First-principles data

Q: What does r2SCAN give for C40 niobium disilicide (space group No. 180)?
A: The zz component of the Nb electric-field-gradient tensor in its principal axis system is 2.57 ×10²¹ V/m², the asymmetry parameter η of the Nb EFG tensor is 0.93, the Nb quadrupolar coupling constant CQ (absolute value) is 19.9 MHz, the Nb NQR frequency ν_NQR (highest line) is 3.07 MHz, the zz component of the Si electric-field-gradient tensor in its principal axis system is -2.59 ×10²¹ V/m² and the asymmetry parameter η of the Si EFG tensor is 0.53.